Calculated properties

Crystal, Space group, System, experiment, Functional, Remark, Result
Fe7Co, Im-3m, "Zn substituting for Fe (next to 8 Fe), 7.14% Zn", -, PBEsol, doubtful, density of states within about 0.4 eV of the Fermi level 0.775 states/eV per atom
CsBr, I4/mmm, "substitutional Se impurity at the Br site (Se_{Br}), -1.5% (001) epitaxial strain, dopant fraction 1/16", -, PBE, -, lattice constant a 5.145 Å; lattice constant c 7.446 Å; mean distance from the doped site to its 6 nearest neighbours 3.686 Å; change in volume per atom 0.179 %
Al3As2Bi(100) surface, I-4m2, 10.4 Å thick layer, -, LAK, -, electron affinity 4.2 eV
AlIn2Sb3(100) surface, I-4m2, 4.5 Å thick layer, -, rSCAN, -, ionization energy 5.1 eV
monoclinic ZrO2(001) surface, -, 5.2 Å thick layer, ZrO2 (phase not stated): electron affinity 2.07 eV, PBEsol, -, electron affinity 3.2 eV
ordered ZnHf0.75Zr0.25O3, R3, -, -, SevenNet-l3i5 (machine-learned potential), -, bulk modulus 145 GPa
ordered Sc0.75Ga0.25N(100) surface, I4/mmm, 9.0 Å thick layer, -, HSE06, -, calculated band gap 2.1 eV
RuOsB4(110) surface, Pmm2, 7.3 Å thick layer, -, PBE, doubtful: it includes the strain energy of another functional's geometry, surface energy 2.0 J/m2
WGeSi, Fmm2, "neutral Si-on-Ge antisite (next to 1 Ge, 4 Si and 5 W), 27-atom cell, from the pure elements", -, LDA, doubtful: it includes the strain energy of another functional's geometry, formation energy -0.6 eV
CoNiSi4, C2/m, "(001) surface, 6.4 Å film", -, r2SCAN, -, work function 5.0 eV
FeB, Cmcm, "(001) surface, 8.9 Å film", -, PBEsol, -, surface energy 3.4 J/m2
Sn2Ag2Co(11-20) surface, P-6m2, 6.6 Å thick layer, -, PBEsol, -, mean distance to the nearest neighbour 2.625 Å; distance between the film's outermost nuclei 4.577 Å; shortest distance between two atoms 2.492 Å
HfWO4, P21, "(001) surface, 10.3 Å film", -, PW91, -, work function 2.5 eV
Mg5S3Se2, Cm, "(010) surface, 6.1 Å film", -, PET-MAD-S 1.6 (machine-learned potential), -, surface energy 0.6 J/m2
Sn2GeSeTe2, P3m1, "In substituting for Sn (6-fold site), 12.5% In", -, PBE, -, lattice constant a 4.306 Å; lattice constant c 11.10 Å; mean distance from the doped site to its 6 nearest neighbours 3.210 Å; change in volume per atom -0.601 %
Sn2ZnO5(001) surface, Cmcm, 10.4 Å thick layer, -, LAK, -, ionization energy 6.9 eV